Simulation summary

r2SCAN+rVV10 gives the band of the antisymmetric Si-H stretch of SiH3 bonded to Si (2 modes per cell) at the reacting site after the step Si2H6(g) → Si2H5* + H* (at the two atoms of one dimer (bare Si and bare Ge)) on Si(001)-2×1 with all other surface sites capped by H (cell area 2.4 nm²) (remark: the product may have lower forms) a ν̃_harm of the band's lowest-wavenumber component of 2210 cm^-1, an upper end of the band's harmonic frequency range of 2220 cm^-1, a band position in the harmonic approximation with the electric vector perpendicular to the surface of 2212 cm^-1 and a ν̃_harm for in-plane polarised light of 2219 cm^-1.

DD-RSH-CAM gives Hf on B's site in BN (F-43m) a dNN(Hf–N) at q = +1 of 1.89 Å, a displacement of Hf from the lattice site in charge state +1 of 0.03 Å, a dNN(Hf–N) at q = 0 of 1.88 Å and a displacement of Hf from the lattice site in charge state 0 of 0.19 Å.

r2SCAN+rVV10 gives pyridine adsorbed on Ir(111), with a quarter layer of O in fcc hollows (2×2) (coverage 0.98 per nm², intact) (remark: at best metastable, as a reacted form is lower in r2SCAN+rVV10) a Bader net charge on the adsorbed molecule or its fragments of 0.18 e and a work function change upon adsorption of -1.60 eV.

r²SCAN predicts that the Fᵢ-Sn_Ga complex in indium gallium zinc oxide (P2/m) (cations ordered, energetically most favourable configuration at each charge) (remark: not checked against measurements) has an algebraically smallest eigenvalue of Pij, the elastic dipole tensor, in the 0 charge state (positive if the crystal expands) of 13.0 eV, an intermediate eigenvalue of the elastic dipole tensor in charge state 0 (positive for lattice expansion) of 17.1 eV and a highest principal component of the elastic dipole tensor, P_max (charge state 0, positive for expansion of the host) of 18.1 eV.

TASK on r2SCAN geometries gives GaAs (F-43m) with C on 6.25% of the As sites (1.4×10²¹ cm⁻³) (periodic array of neutral dopants, at the undoped r2SCAN lattice, no spin-orbit coupling) (remark: the same calculation in HSE06 missed its lab check) an optical band gap widening of the undoped host with the same number of holes in the rigid-band model of 0.637 eV, an optical mass m_opt of the pristine host in the rigid-band approximation (RBA) at equivalent hole doping of 0.425 m_e and an unscreened plasma energy of the undoped host in the rigid-band approximation at the same hole concentration of 2.11 eV.

rev-vdW-DF2 predicts that the SiFI adsorbate on (021)-oriented C49 TiSi₂ terminated by its Si plane (lattice constants a < c < b) has a shortest bond from adsorbate Si to surface Si of 2.38 Å, a r(F–Si) within the adsorbate of 1.62 Å and a r(Si–I) within the adsorbate of 2.51 Å.

HSE predicts that O on As's site next to a vacancy of Ga in zinc-blende GaAs (F-43m) (charge 0, spin 1, about Cs symmetry, nucleus: As with 4 Ga at 2.45 to 2.48 Å, 4.13 Å from the atom with the most spin, mean of 2 alike) (remark: the isotropic part lacks core polarization; in a test radical the isotropic part was over 25% off the all-electron value) has an A_iso(⁷⁵As) of 13.4 MHz and an axial component T of the As-75 hyperfine tensor (A∥ = a_iso + 2T) of 7.33 MHz.

rev-vdW-DF2 gives adsorbed SiH₃SiH₂ on Si-terminated NbSi₂(101̄2) (remark: this method missed its lab check; some starts fell apart, so it may be short-lived) an E_f (vs. SiH₄(g), H₂(g)) of -1.43 eV.

r2SCAN+rVV10 gives one Ni atom on free-standing pristine monolayer WSe₂ in the 1H phase, under 4% biaxial tension (remark: not checked against measurements) an energy barrier for passing through the monolayer from the landing site of 0.95 eV.

ωB97X-D3(BJ) predicts that gaseous [(Al(NMe2)3)2]⁺ (doublet, rearranged, cation of: tris(dimethylamido)aluminium dimer) has a zero-point vibrational energy of 13.737 eV.

ωB97M-V//r2SCAN+rVV10 predicts that adsorbed HCOOH on hydroxylated bixbyite-type Y₂O₃(111), 3.1 bridging OH/nm² (coverage 0.52 per nm², reacted: split into CHO2 (on Y) and H (on O), 1 O-H bond opened) (remark: not checked against measurements; other products may be lower) has a reactive adsorption energy E_ads vs. gas-phase adsorbate (more negative = stronger binding) of -2.83 eV.

RPBE//rev-vdW-DF2 predicts that adsorbed SiBrCl₃ on Si-terminated TaSi₂(101̄2) (remark: the same calculation in rev-vdW-DF2 missed its lab check) has an E_ads (negative if bound) of 0.24 eV and a ΔEf [HCl(g)/SiH₄(g)/HBr(g)/H₂(g) reference] of -2.48 eV.

detailed balance with unit sticking on r2SCAN+rVV10//rev-vdW-DF2 predicts that SiO adsorbate on PtSi(011) with Si termination, indexed with axes b < a < c (remark: the same calculation in rev-vdW-DF2 missed its lab check on binding energies) has a log10 k_des(200 °C) in s⁻¹ of -14.5, a log10 k_des(300 °C) in s⁻¹ of -9.1 and a log10 k_des(400 °C) in s⁻¹ of -5.4.

HSE06 ΔSCF on r2SCAN+rVV10 geometries predicts that a C atom (bonded to 3 H and C) of intact adsorbed Si(nPr)Cl3 on amorphous Al2O3 with 7.2 OH per nm² (coverage 0.90 per nm²) (remark: its lab check passed, but had no case like this; one small patch, and a learned potential made the glass; the surface is metastable, as it has a lower form; at best metastable, as a reacted form is lower; a bond of the surface opens) has an EB(C 1s) (adsorbate-free surface E_vac = 0, calibrated to one experimental line) of 289.79 eV.

B2GP-PLYP-D3(BJ)//ωB97X-D3(BJ) predicts that the gas-phase dissociative electron attachment e⁻ + Hacac → CH3C(O)CHC(CH2)OH + H⁻ (parent molecule: acetylacetone (enol)) (remark: not checked against measurements) has a thermodynamic threshold (T = 0 K) of 3.35 eV.

LAK on r2SCAN geometries predicts that a Zn atom (neighbours O at 1.95, 1.95, 1.98 and 1.99 Å; nearest metal Zn at 2.75 Å; 3.22 Å from the defect) at an O vacancy (charge +2; the missing O was bonded to 1 In, 2 Ga and 1 Zn; nearest metals In at 2.2 Å, Ga at 2.2 Å, Ga at 2.4 Å, Zn at 3.1 Å and Ga at 3.2 Å) in In-Ga-Zn oxide (amorphous, 4:2:3 metal atomic ratio) (remark: such values missed their lab check; a learned potential made the glass; the structure isn't a minimum in HSE06) has a QCC C_Q for Zn-67 of 19.7 MHz and an electric-field-gradient (EFG) asymmetry η of 0.65.

r²SCAN gives the fcc Cu Σ19(331)[11̄0] STGB containing a solute C atom (1 solute atom per 1.11 nm²) (remark: only its sign was checked against measurements) a Rice-Wang embrittlement energy per solute atom, signed negative for embrittlers and positive for cohesion enhancers, solute at its lowest-energy site on either fracture surface of 0.31 eV and a change in the Griffith work of interfacial separation due to the solute (most stable site on either fracture surface) of 0.04 J/m².

transition-state theory on rev-vdW-DF2//r2SCAN+rVV10 gives the reaction Hf(MeCp)2Me(OMe) → Hf(MeCp)2(OMe)* + Me* (Hf(MeCp)2Me(OMe) = methoxo(methyl)bis(methylcyclopentadienyl)hafnium) at a full inhibitor layer of butanethiol (bound by BuSH → C4H9S* + ½ H2; 5.7 per nm²) on bare Ru(0001) surface (1.57 nm² slab cell, gas phase at 10 Pa) (remark: not checked against measurements; a surface atom is drawn up, over an unknown barrier; from a constrained structure, not a true saddle; the inhibitors move aside, over an unknown barrier; with estimated vibrations) an Arrhenius Ea of the reaction from the adsorbed state at 250 °C of 6.70 eV, a log10 of the forward rate constant from the adsorbed state (s⁻¹) at 250 °C of -54.2 and a base-10 logarithm of the reactive sticking coefficient, 250 °C of -68.9.

HSE predicts that the point defect Ge_Se in gamma-indium(II) selenide (R3m) (3a site, 3-fold coordinated by In, average neighbour distance 2.65 Å, with elemental reservoirs) (remark: not checked against measurements) has a formation energy with the Fermi level at midgap of 2.99 eV, a most stable charge state with the Fermi level at midgap of 0.00 e, an E_form at the VBM (q = 0) of 2.99 eV, an E_form at the VBM (q = -1) of 3.64 eV and an E_form at the VBM (q = -2) of 4.76 eV.

B2GP-PLYP-D3(BJ)//ωB97X-D3(BJ) predicts that gaseous Y(EtCp)2⁻ (singlet, anion of: bis(ethylcyclopentadienyl)yttrium) has an electronic energy difference (triplet minus singlet) of 0.11 eV.

HSE predicts that B on Si's site in Si2N2O (Cmc21) (in its lowest form at each charge) (remark: the supercell may bias an open shell's anisotropy; not checked against measurements) has a CTL (0/-1) referenced to the valence band edge, cell volume changed hydrostatically by -1.5% of 1.097 eV, a CTL (0/-1) referenced to the valence band edge, cell volume changed hydrostatically by +1.5% of 1.044 eV, a Fermi level above EV at which the stable charge state changes between 0 and -1, with -2% biaxial strain in the (001) plane of 1.204 eV, a Fermi level above EV at which the stable charge state changes between 0 and -1, with +2% biaxial strain in the (001) plane of 1.015 eV, a thermodynamic transition level ε(0/-1) relative to the valence band maximum, uniaxial stress along [100] giving -1% strain of 1.100 eV and a thermodynamic transition level ε(0/-1) relative to the valence band maximum, uniaxial stress along [100] giving +1% strain of 1.033 eV.

PBEsol + transition-state theory with r2SCAN vibrations predicts that the Ca vacancy on the Ca/Si-terminated (001) surface of CrB-type CaSi (bulk-terminated surface) (remark: the same calculation in r2SCAN missed its lab check on pure metals' adatoms; its lowest form is Si vacancy plus Si on Ca's site; may not be converged with the cell's size; this ideal face wouldn't be stable in equilibrium) has a lg(δD) for surface mass transport parallel to [100], δD in cm³/s, T = 100 °C, stoichiometric crystal of -43.7, a lg(δD) for surface mass transport parallel to [100], δD in cm³/s, T = 300 °C, stoichiometric crystal of -31.7 and a lg(δD) for surface mass transport parallel to [100], δD in cm³/s, T = 400 °C, stoichiometric crystal of -28.3.

HISS + transition-state theory with a kT/h prefactor gives an O vacancy near the Al₂O₃/cation-terminated In₀.₅Ga₀.₅As(001) interface (5.8 Å into the amorphous Al2O3 from interface 1, the upper cation-terminated (001) face of In0.5Ga0.5As against Al2O3, total charge +2, reaction: H in the O vacancy + H on a nearby anion → the vacancy + H2) (remark: one path at one site in one model; not checked against measurements) a log10 kf (kf in s⁻¹, ZPE-corrected) at 125 °C of 8.0 and a log10 kf (kf in s⁻¹, ZPE-corrected) at 400 °C of 10.2.

r²SCAN predicts that an O atom (bonded to 1 In, 1 Ga and 2 Zn; 3.88 Å from the defect) at an O vacancy (charge +2; the missing O was bonded to 2 Ga and 1 Zn; nearest metals Ga at 1.7 Å, Zn at 1.9 Å, Ga at 1.9 Å, Zn at 3.3 Å and In at 3.3 Å) in amorphous In-Ga-Zn oxide (In:Ga:Zn = 1:1:2) (remark: such values missed their lab check; a learned potential made the glass; the structure isn't a minimum in HSE06; includes a lasting rearrangement of the glass) has a nuclear quadrupole coupling constant C_Q of ¹⁷O of 2.88 MHz and an electric-field-gradient (EFG) asymmetry η of 0.26.

r²SCAN predicts that the coincidence interface of Rh(111) with N-terminated TiN(111) (16:13 supercell match, relative rotation 13.9°, with the strain (-0.4% and -0.4%) applied to TiN) (remark: not checked against measurements; an idealized interface) has a W_sep for cleavage within the Rh, interfacial Rh layer left on the interface of 4.41 J/m².

HSE06 on r2SCAN geometries predicts that an H atom (neighbours Zn at 1.74 Å (which has 3 O), Zn at 1.77 Å (3 O), Zn at 2.15 Å (3 O); nearest O at 2.95 and 3.02 Å) at an O vacancy holding one H (charge +1; as H on metal; the missing O was bonded to 4 Zn; nearest metals Zn at 2.0 Å, Zn at 2.0 Å, Zn at 2.0 Å, Zn at 3.0 Å and Zn at 3.4 Å) in In-Ga-Zn oxide (amorphous, 1:1:4 metal atomic ratio) (remark: such values missed their lab check, which had only other elements; a learned potential made the glass) has a nuclear quadrupole coupling constant C_Q of ²H of -0.039 MHz and an electric-field-gradient (EFG) asymmetry η of 0.53.

GGA-PBEsol gives Y-substituted wurtzite Al₀.₆₇Sc₀.₃₃N (4.17% cation-site substitution) (stress-free, Al₃₀Sc₁₆Y₂N₄₈ SQS supercell, one configuration) (remark: the same calculation in r2SCAN+rVV10 missed its lab check) a thickness coupling coefficient kt² of 26.2 %.

transition-state theory on RPBE predicts that a lone Zn ad-atom on Co(0001) (remark: the same calculation in r2SCAN+rVV10 missed its lab check on barriers; only a scale, as the barrier is under 3 kT) has an adatom hop rate per path along the easy diffusion direction at 25 °C of 2.1e+11 s⁻¹, an adatom hop rate per path along the easy diffusion direction at 100 °C of 3e+11 s⁻¹, an adatom hop rate per path along the easy diffusion direction at 250 °C of 4.6e+11 s⁻¹ and an adatom hop rate per path along the easy diffusion direction at 400 °C of 5.8e+11 s⁻¹.

r²SCAN predicts that the Mn_Al–F_Al pair (with F off-center) in aluminium (Fm3̄m) (separated by 4.26 Å, their lattice sites by 2.82 Å, no host atom adjacent to both, 3 Al around F, 108-site supercell) has an excess relaxation volume of the pair over the two separated defects combined of 1.3 Å³, a maximum host-atom displacement of 0.17 Å, a Mn Bader charge of -0.34 e, a shortest Mn-Al interatomic distance of 2.74 Å, a distance of the manganese atom from its nominal lattice position of 0.06 Å and a F Bader charge of -1.05 e.

r²SCAN gives a Ga atom (bonded to 4 O at 1.82 to 1.89 Å) (the lower in coupling of 2 such) in In-Ga-Zn oxide (amorphous, 2:2:1 metal atomic ratio) (quenched structure 1, no defects) (remark: such values missed their lab check; a learned potential made the glass) a ⁷¹Ga quadrupole coupling constant (C_Q) of -20.4 MHz and an electric-field-gradient (EFG) asymmetry η of 0.83.

r2SCAN+rVV10 gives the reaction [C5HF6O2]* + MoCl5 → Cl* + [C5HF6O2]MoCl4* at a full inhibitor layer of hexafluoroacetylacetone (enol) (bound by Hhfac → C5HO2F6* + ½ H2; 2.8 per nm²) on TiN (100), bare (1.78 nm² supercell) (remark: not checked against measurements; from a constrained structure, not a true saddle; the adsorbed precursor is ionized, so this holds only at about one per cell) a ΔE‡ (from the adsorbed state) of 3.14 eV.

r2SCAN on HSE06 geometries predicts that the point defect Mn_Zn in zinc(II) oxide (charge +1, spin 2, about Cs symmetry, nucleus: Zn with 4 O at 1.96 to 2.02 Å, 3.27 Å from the atom with the most spin, mean of 2 alike) has an eQV_zz/h (⁶⁷Zn) of 7.85 MHz and a Voronoi spin population of the atom of 0.003 electrons.